Calculations on an Au2Ba(11-20) slab (#191) (9.6 Å thin film) with LDA yield a work function of 3.55 eV.
With PBEsol, we obtain for half-Heusler CoMnTe a lattice constant a of 5.769 Å.
With LDA, we obtain for a PtMg2Si(10-10) slab (#194) (11.0 Å thin film) a surface energy of 1.61 J/m².
Calculations on a neutral Si vacancy defect (Vac_Si) in titanium monosilicide (TiSi) (#65) (Ti-rich environment, 32 atoms per supercell) with MACE-MPA-0 (machine-learned potential) yield a defect formation energy of 0.74 eV.
Calculations on RbH2ZnOI3 (#9) with PBEsol yield a mean distance from Zn to its 4 nearest neighbours of 2.615 Å.
Calculations on a Mg substitutional on Zn (Mg_Zn) in Mn2ZnSe4 (#141) (1 in every 4 substituted) with PBE yield a lattice constant a of 7.597 Å, a lattice constant c of 10.71 Å, a mean distance from the doped site to its 4 nearest neighbours of 2.561 Å and a change in volume per atom of 1.340 %.
Calculations on a sheet of InP (P4/nmm) (2 layers) with PBE+D3(BJ) (remark: doubtful) yield a density of states at the Fermi level of 0.165 states/eV per atom.
Calculations on a sheet of ScGeSbTe4 (R3m) (1 layer) with rSCAN (remark: doubtful: it includes the strain energy of another functional's geometry) yield an energy of formation of -0.32 eV per atom.
With HSE06+D3(BJ), we obtain for H-LaBO3 (P21/m) a calculated smallest direct gap of 6.537 eV.
Calculations on an atomically thin sheet of portlandite (CaH2O2) (3-layer-thick film) with r2SCAN+D3(BJ) yield an electron affinity of 0.62 eV.
With PBE, we obtain for a Ga4PAs3(11-20) slab (#160) (10.1 Å thin film) an ionization potential of 5.00 eV.
Calculations on Sn3HfSi2Ge2O16 (#25) with PBEsol yield a mean distance from Hf to its 6 nearest neighbours of 2.046 Å.